reaction TiCpCl* → Ti(Cp)* + Cl* on Si-terminated C49-TiSi2(021) (axes a < c < b) by harmonic transition-state theory on rev-vdW-DF2 (remark: this method missed its lab check on barriers; the surface itself rearranges; the saddle has no imaginary mode on a rigid slab; the barrier may be far too high, as the path may not begin at the reactant's lowest pose) -> log10(kf/s⁻¹) at 200 °C 6.6, log10(kf/s⁻¹) at 300 °C 7.7, log10(kf/s⁻¹) at 400 °C 8.5
bond scission of adsorbed BH2Br that gives BHBr* and H* on tungsten (110) by harmonic transition-state theory on r2SCAN+rVV10//rev-vdW-DF2 (remark: the same calculation in rev-vdW-DF2 missed its lab check on barriers) -> log10(kf/s⁻¹) at 200 °C 9.6, log10(kf/s⁻¹) at 300 °C 10.3, log10(kf/s⁻¹) at 400 °C 10.9, log10 of the reverse rate coefficient in s⁻¹ per surface site at 300 °C, for unit coverages of the reacting species 7.6, log10 of the reaction probability per gas-surface collision at 300 °C 0.0
dissociation of SiBrN(CH3)2* into SiN(CH3)2* and Br* on Si-terminated hexagonal MoSi2(10-11) by harmonic transition-state theory on RPBE//rev-vdW-DF2 -> log10(kf/s⁻¹) at 200 °C 9.3, log10(kf/s⁻¹) at 300 °C 10.0, log10(kf/s⁻¹) at 400 °C 10.4
the reaction RhCl(CO)2* → Rh(CO)2* + Cl* on Rh(111) precovered with 11.9 H per nm², 1.01 nm² cell by harmonic transition-state theory on r2SCAN+rVV10//rev-vdW-DF2 (remark: the same calculation in rev-vdW-DF2 missed its lab check on clean surfaces' barriers; the slab's lower magnetic state isn't used; may be too fast, as any rise to the separated fragments isn't counted) -> log10(kf/s⁻¹) at 200 °C 9.2, log10(kf/s⁻¹) at 300 °C 9.9, log10(kf/s⁻¹) at 400 °C 10.4, log10(reaction probability per collision from the gas) at 300 °C, site blocking by the layer ignored 0.0
dissociation of adsorbed CCHCHC into 2 adsorbed CHC on the N/Ti-terminated TiN(100) surface by harmonic transition-state theory on optB88-vdW//rev-vdW-DF2 (remark: the same calculation in rev-vdW-DF2 missed its lab check on barriers; a much lower path may exist) -> log10(kf/s⁻¹) at 200 °C -1.9, log10(kf/s⁻¹) at 300 °C 1.3, log10(kf/s⁻¹) at 400 °C 3.5, log10 of the reverse rate coefficient in s⁻¹ per surface site at 300 °C, for unit coverages of the reacting species 3.4
AlH2(N(CH3)3)(ads) → AlH2(ads) + N(CH3)3(ads) on CoAl(110) (Al/Co-terminated) by harmonic transition-state theory on r2SCAN+rVV10//rev-vdW-DF2 (remark: the same calculation in rev-vdW-DF2 missed its lab check on barriers; the slab's lower magnetic state isn't used) -> log10(kf/s⁻¹) at 200 °C 3.0, log10(kf/s⁻¹) at 300 °C 4.8, log10(kf/s⁻¹) at 400 °C 6.1, log10 of the reverse rate coefficient in s⁻¹ per surface site at 300 °C, for unit coverages of the reacting species 9.2
CH2C(ads) → CHC(ads) + H(ads) on Si-terminated tetragonal WSi2(112) by harmonic transition-state theory on optB88-vdW//rev-vdW-DF2 (remark: the same calculation in rev-vdW-DF2 missed its lab check on barriers; the surface itself rearranges) -> log10(kf/s⁻¹) at 200 °C 2.4, log10(kf/s⁻¹) at 300 °C 4.2, log10(kf/s⁻¹) at 400 °C 5.5
CCC* → C2* + C* on the Ni-terminated δ-Ni2Si(100) surface (b < a < c) by harmonic transition-state theory on RPBE//rev-vdW-DF2 (remark: the surface itself rearranges) -> log10(kf/s⁻¹) at 200 °C -2.8, log10(kf/s⁻¹) at 300 °C 0.0, log10(kf/s⁻¹) at 400 °C 1.9, log10 of the reverse rate coefficient in s⁻¹ per surface site at 300 °C, for unit coverages of the reacting species 1.1
the reaction Ru(tmm)(CO)3* → Ru(CO)3* + tmm* on Ru(0001) precovered with 3.1 tmm per nm², 1.59 nm² cell, tmm: trimethylenemethane by harmonic transition-state theory on r2SCAN+rVV10//rev-vdW-DF2 (remark: the same calculation in rev-vdW-DF2 missed its lab check on clean surfaces' barriers; only an estimate, as no saddle converged; may be too fast, as any rise to the separated fragments isn't counted) -> log10(kf/s⁻¹) at 200 °C -8.8, log10(kf/s⁻¹) at 300 °C -5.8, log10(kf/s⁻¹) at 400 °C -3.6, log10(reaction probability per collision from the gas) at 300 °C, site blocking by the layer ignored -18.2
the reaction AlH3(N(CH3)3)* → AlH3* + N(CH3)3* on Cu(111) by harmonic transition-state theory on r2SCAN+rVV10//rev-vdW-DF2 (remark: the same calculation in rev-vdW-DF2 missed its lab check on barriers; it probably has a faster way to split) -> log10(kf/s⁻¹) at 200 °C 5.6, log10(kf/s⁻¹) at 300 °C 7.0, log10(kf/s⁻¹) at 400 °C 8.0, log10 of the reverse rate coefficient in s⁻¹ per surface site at 300 °C, for unit coverages of the reacting species 8.9, log10 of the reaction probability per gas-surface collision at 300 °C 0.0
H transfer from adsorbed CH3CHC to the Ni/Si-terminated NiSi(010) surface (unit cell with b < a < c) to give CH2CHC* and H* by harmonic transition-state theory on r2SCAN+rVV10//rev-vdW-DF2 (remark: the same calculation in rev-vdW-DF2 missed its lab check on barriers) -> log10(kf/s⁻¹) at 200 °C 4.2, log10(kf/s⁻¹) at 300 °C 5.6, log10(kf/s⁻¹) at 400 °C 6.6, log10 of the reverse rate coefficient in s⁻¹ per surface site at 300 °C, for unit coverages of the reacting species 1.8
C2H5 transfer from adsorbed Al(Me-amd)(C2H5) to the Al/Ir-terminated IrAl(110) surface to form adsorbed Al(Me-amd), Me-amd: N,N'-dimethylacetamidinate by harmonic transition-state theory on optB88-vdW//rev-vdW-DF2 (remark: the same calculation in rev-vdW-DF2 missed its lab check on barriers; an earlier saddle may be higher) -> log10(kf/s⁻¹) at 200 °C 10.4, log10(kf/s⁻¹) at 300 °C 11.2, log10(kf/s⁻¹) at 400 °C 11.7, log10 of the reverse rate coefficient in s⁻¹ per surface site at 300 °C, for unit coverages of the reacting species 6.3
elementary step AlH(CH3)2Cl* + RhCl2* → AlH(CH3)Cl* + Rh(CH3)Cl2* on Al/Rh-terminated RhAl(110) by harmonic transition-state theory on rev-vdW-DF2 (remark: this method missed its lab check on barriers; a bond is so stretched that an adsorbate may be little more than its pieces; the barrier may be far too high, as the path may not begin at the reactant's lowest pose) -> log10 of the forward rate constant in s⁻¹ at 200 °C, per site at unit coverages 0.7, log10 of the forward rate constant in s⁻¹ at 300 °C, per site at unit coverages 2.8, log10 of the forward rate constant in s⁻¹ at 400 °C, per site at unit coverages 4.2
bond scission of adsorbed CH3CH2I that gives C2H5* and I* on iridium (111) by harmonic transition-state theory on RPBE//rev-vdW-DF2 (remark: further bonds break past the saddle) -> log10(kf/s⁻¹) at 200 °C 10.7, log10(kf/s⁻¹) at 300 °C 11.1, log10(kf/s⁻¹) at 400 °C 11.3, log10 of the reverse rate coefficient in s⁻¹ per surface site at 300 °C, for unit coverages of the reacting species 2.0, log10 of the reaction probability per gas-surface collision at 300 °C -4.3
the reaction SiF4* → SiF3* + F* on Mo(110) precovered with 14.3 Si per nm², 1.12 nm² cell by harmonic transition-state theory on optB88-vdW//rev-vdW-DF2 (remark: the same calculation in rev-vdW-DF2 missed its lab check on clean surfaces' barriers) -> log10(kf/s⁻¹) at 200 °C 2.2, log10(kf/s⁻¹) at 300 °C 3.8, log10(kf/s⁻¹) at 400 °C 4.9, log10 of the reverse rate coefficient in s⁻¹ per surface site at 300 °C, for unit coverages of the reacting species 3.0, log10 of the reaction probability per gas-surface collision at 300 °C -8.7
the reaction RhCl(PF3)2* + Si* → Rh(PF3)2* + SiCl* on Si-terminated MnP-type RhSi(011) (axes b < a < c) by harmonic transition-state theory on RPBE//rev-vdW-DF2 (remark: a lower minimum lies just before the saddle) -> log10 of the forward rate constant in s⁻¹ at 200 °C, per site at unit coverages 7.7, log10 of the forward rate constant in s⁻¹ at 300 °C, per site at unit coverages 8.6, log10 of the forward rate constant in s⁻¹ at 400 °C, per site at unit coverages 9.2
reaction SiH3N(C(CH3)(NCH3))(CH3)* → Me-amd* + SiH3* on Sc/Si-terminated ScSi(010) (axes c < a < b), Me-amd: N,N'-dimethylacetamidinate by harmonic transition-state theory on rev-vdW-DF2 (remark: this method missed its lab check on barriers; it probably has a faster way to split) -> log10(kf/s⁻¹) at 200 °C 12.3, log10(kf/s⁻¹) at 300 °C 12.6, log10(kf/s⁻¹) at 400 °C 12.8, log10 of the reaction probability per gas-surface collision at 300 °C 0.0
reaction CuCl* + H* → Cu* + HCl* on Al-terminated θ-CuAl2(001) by harmonic transition-state theory on RPBE//rev-vdW-DF2 (remark: a lower minimum lies just before the saddle) -> log10 of the forward rate constant in s⁻¹ at 200 °C, per site at unit coverages -1.5, log10 of the forward rate constant in s⁻¹ at 300 °C, per site at unit coverages 1.1, log10 of the forward rate constant in s⁻¹ at 400 °C, per site at unit coverages 3.0
SiCl3OCH3(a) → CH3O(a) + SiCl3(a) at the Si-terminated NbSi2(10-12) surface by harmonic transition-state theory on r2SCAN+rVV10//rev-vdW-DF2 (remark: the same calculation in rev-vdW-DF2 missed its lab check on barriers; DFT didn't follow the whole path) -> log10(kf/s⁻¹) at 200 °C 6.2, log10(kf/s⁻¹) at 300 °C 7.1, log10(kf/s⁻¹) at 400 °C 7.7, log10 of the reverse rate coefficient in s⁻¹ per surface site at 300 °C, for unit coverages of the reacting species 0.4, log10 of the reaction probability per gas-surface collision at 300 °C -5.8
reaction iPr-amd* → CH3CH(CH2)NC(CH3)NCH(CH3)CH3* + H* on Co(0001), iPr-amd: N,N'-diisopropylacetamidinate by harmonic transition-state theory on RPBE//rev-vdW-DF2 -> log10(kf/s⁻¹) at 200 °C -0.2, log10(kf/s⁻¹) at 300 °C 1.9, log10(kf/s⁻¹) at 400 °C 3.4, log10 of the reverse rate coefficient in s⁻¹ per surface site at 300 °C, for unit coverages of the reacting species 4.7
elementary step SiBr2CH3* → SiBrCH3* + Br* on the Si-terminated (210) surface of HfSi (cell with b < c < a) by harmonic transition-state theory on rev-vdW-DF2 (remark: this method missed its lab check on barriers) -> log10(kf/s⁻¹) at 200 °C 12.1, log10(kf/s⁻¹) at 300 °C 12.2, log10(kf/s⁻¹) at 400 °C 12.3, log10 of the reverse rate coefficient in s⁻¹ per surface site at 300 °C, for unit coverages of the reacting species 10.4
surface step Si2H6* + F* ⟶ SiH3SiH2* + HF* on RuSi(110) with the CsCl structure and mixed Ru/Si termination by harmonic transition-state theory on rev-vdW-DF2 (remark: this method missed its lab check on barriers; an adsorbate has partly split) -> log10 of the forward rate constant in s⁻¹ at 200 °C, per site at unit coverages -0.5, log10 of the forward rate constant in s⁻¹ at 300 °C, per site at unit coverages 1.9, log10 of the forward rate constant in s⁻¹ at 400 °C, per site at unit coverages 3.6
the reaction CpH* → (Cp)* + H* on Co/Si-terminated CoSi(100) by harmonic transition-state theory on rev-vdW-DF2 (remark: this method missed its lab check on barriers) -> log10(kf/s⁻¹) at 200 °C 7.9, log10(kf/s⁻¹) at 300 °C 9.0, log10(kf/s⁻¹) at 400 °C 9.7, log10 of the reverse rate coefficient in s⁻¹ per surface site at 300 °C, for unit coverages of the reacting species 8.3, log10 of the reaction probability per gas-surface collision at 300 °C 0.0
reaction Ni(dmap)2* → Ni(dmap)* + dmap* on Si-terminated NiSi2(111), dmap: 1-dimethylamino-2-propoxide by harmonic transition-state theory on rev-vdW-DF2 (remark: this method missed its lab check on barriers) -> log10(kf/s⁻¹) at 200 °C 6.1, log10(kf/s⁻¹) at 300 °C 7.3, log10(kf/s⁻¹) at 400 °C 8.2, log10 of the reverse rate coefficient in s⁻¹ per surface site at 300 °C, for unit coverages of the reacting species -23.0, log10 of the reaction probability per gas-surface collision at 300 °C 0.0
reaction CN* → C* + N* on N-terminated ε-TaN(10-11) by harmonic transition-state theory on RPBE//rev-vdW-DF2 -> log10(kf/s⁻¹) at 200 °C -10.6, log10(kf/s⁻¹) at 300 °C -6.5, log10(kf/s⁻¹) at 400 °C -3.6, log10 of the reverse rate coefficient in s⁻¹ per surface site at 300 °C, for unit coverages of the reacting species -6.4
reaction Al(CH3)2(Cp)* → Al(CH3)(Cp)* + CH3* on Al/Sc-terminated Al3Sc(111) by harmonic transition-state theory on RPBE//rev-vdW-DF2 -> log10(kf/s⁻¹) at 200 °C 7.2, log10(kf/s⁻¹) at 300 °C 8.1, log10(kf/s⁻¹) at 400 °C 8.7, log10 of the reverse rate coefficient in s⁻¹ per surface site at 300 °C, for unit coverages of the reacting species 7.5, log10 of the reaction probability per gas-surface collision at 300 °C -10.8
elementary step SiBr2* → SiBr* + Br* on the Si-terminated (210) surface of TiSi (cell with b < c < a) by harmonic transition-state theory on r2SCAN+rVV10//rev-vdW-DF2 (remark: the same calculation in rev-vdW-DF2 missed its lab check on barriers) -> log10(kf/s⁻¹) at 200 °C 10.8, log10(kf/s⁻¹) at 300 °C 11.2, log10(kf/s⁻¹) at 400 °C 11.4, log10 of the reverse rate coefficient in s⁻¹ per surface site at 300 °C, for unit coverages of the reacting species 11.5, log10 of the reaction probability per gas-surface collision at 300 °C 0.0
loss of one H atom from adsorbed CH4 to the Hf/N-terminated HfN(100) surface, leaving CH3* and H* by harmonic transition-state theory on RPBE//rev-vdW-DF2 (remark: the program warned about an electronic state; the reactant is unbound in this method, so this means little) -> log10(kf/s⁻¹) at 200 °C -1.9, log10(kf/s⁻¹) at 300 °C 0.5, log10(kf/s⁻¹) at 400 °C 2.1
AlH(CH3)I(a) → AlHI(a) + CH3(a) at the Al-terminated Al3Ta(110) surface by harmonic transition-state theory on rev-vdW-DF2 (remark: this method missed its lab check on barriers; the saddle has no imaginary mode on a rigid slab) -> log10(kf/s⁻¹) at 200 °C 3.3, log10(kf/s⁻¹) at 300 °C 4.8, log10(kf/s⁻¹) at 400 °C 5.9, log10 of the reverse rate coefficient in s⁻¹ per surface site at 300 °C, for unit coverages of the reacting species 10.2, log10 of the reaction probability per gas-surface collision at 300 °C 0.0
TiF4(a) → TiF3(a) + F(a) on the Al-terminated (110) face of Al3Ti by harmonic transition-state theory on r2SCAN+rVV10//rev-vdW-DF2 (remark: the same calculation in rev-vdW-DF2 missed its lab check on barriers) -> log10(kf/s⁻¹) at 200 °C 1.1, log10(kf/s⁻¹) at 300 °C 3.3, log10(kf/s⁻¹) at 400 °C 4.8, log10 of the reaction probability per gas-surface collision at 300 °C 0.0
CCCCC(a) → CCC(a) + C2(a) at the Al-terminated RuAl(100) surface by harmonic transition-state theory on rev-vdW-DF2 (remark: this method missed its lab check on barriers) -> log10(kf/s⁻¹) at 200 °C -2.9, log10(kf/s⁻¹) at 300 °C -0.2, log10(kf/s⁻¹) at 400 °C 1.8, log10 of the reverse rate coefficient in s⁻¹ per surface site at 300 °C, for unit coverages of the reacting species 7.3